Simulation summary

| Formula | Space group | Case | Method | Remark | Result | measured |
|---|---|---|---|---|---|---|
| WMoGeSi<sub>3</sub> | P4mm | Zn on the Si site (ZnSi) (next to 4 Ge, 4 Mo, 1 Si and 1 W), doped with 8.33% zinc and biaxially strained by +2% in the (001) plane | LDA | - | length of lattice vector a 3.277 Å; unit-cell parameter c 7.880 Å; average of the 10 shortest interatomic distances from the doping site 2.670 Å; relative change in mean atomic volume 0.713 % | - |
| Ge<sub>3</sub>C | P3m1 | neutral Ge vacancy (VGe) (site 4 of 6), in the germanium-rich limit, using a cell of 32 atoms | PBE+D3(BJ) | doubtful: it includes the strain energy of another functional's geometry | formation enthalpy -0.77 eV | - |
| Al<sub>3</sub>GaSb<sub>3</sub>As | R3m | - | PBEsol | - | atomic volume 27.5 Å³ per atom | - |
| MnFeGe<sub>4</sub> (manganese iron germanide) | I422 | (100) surface, 5.8 Å thick film | PET-OMat-S (machine-learned potential) | - | E<sub>surf</sub> 1.07 J m⁻² | - |
| MoPBr | R3m | freestanding sheet, layer count 1 | r2SCAN | doubtful | ionization potential 3.57 eV | - |
| (100) anti-rutile Ti<sub>2</sub>N surface | - | 5.0 Å thick film | PBE | - | E<sub>surf</sub> 2.63 J m⁻² | - |
| CoPtSi<sub>4</sub> (cobalt platinum silicide) | P4/mmm | (101) surface, 9.6 Å thick film | PBEsol | - | theoretical E<sub>gap</sub> 0.00 eV | - |
| (001) Co<sub>2</sub>GeS<sub>2</sub>Se surface | P2<sub>1</sub> | 5.5 Å thick film | PBE | - | workfunction 4.87 eV | - |
| Sn<sub>3</sub>PtSe<sub>8</sub> (tin platinum selenide) | P2/m | Nb on the Sn site (NbSn) (site 3 of 3), on 1 of 6 sublattice sites | r2SCAN+rVV10 | doubtful: it includes the strain energy of another functional's geometry | energy of substitution -0.83 eV | - |
| (11-20) θ-TaN surface | P-6m2 | 5.9 Å thick film | PBEsol | - | workfunction 4.43 eV | TaN (phase not stated): work function = 4.3 eV (film, approximate, gate metal) |
| MoWS<sub>2</sub>Se<sub>2</sub> | - | freestanding sheet | HSE06@PBE | doubtful | electron affinity χ 3.85 eV | - |
| In2PSb | P3m1 | neutral P-on-In antisite (next to 1 P and 3 Sb), 36-atom cell | PBEsol | - | DOS within ~0.4 eV of E<sub>F</sub> 0.151 states/eV per atom | - |
| MgAl<sub>2</sub>H<sub>8</sub> (magnesium aluminum hydride) | - | freestanding sheet | PBEsol | - | theoretical maximum gap around the Fermi energy 4.468 eV; theoretical gap between the highest occupied and lowest unoccupied levels 4.468 eV | - |
| MoSi<sub>3</sub>C<sub>4</sub> | P3m1 | neutral Mo vacancy (VMo), 32 atoms per supercell | r2SCAN | doubtful: the average over energy may be far from the value at the Fermi level itself, and can even change the other way | DOS within ~0.4 eV of E<sub>F</sub> 0.213 states/eV per atom | - |
| (0001) corundum-type In<sub>2</sub>O<sub>3</sub> surface | - | 4.9 Å thick film | HSE06@PBE | - | theoretical E<sub>gap</sub> 2.54 eV | bulk In2O3 (corundum (α), R-3c): optical gap = 3.7 eV |
| ScN (scandium nitride) | - | (001) slab, about 11 Å thick, with indium in place of the outermost scandium | WC+SOC | - | theoretical minimum direct band gap 0.318 eV | - |